Computed values

O3 on the bare platinum (111) surface, molecularly adsorbed at 0.94 per nm²; r2SCAN+rVV10 (remark: at best metastable, as a reacted form is lower in r2SCAN+rVV10); shortest bond from adsorbate O to surface Pt 2.00 Å; largest change in O-O bond length on adsorption 0.134 Å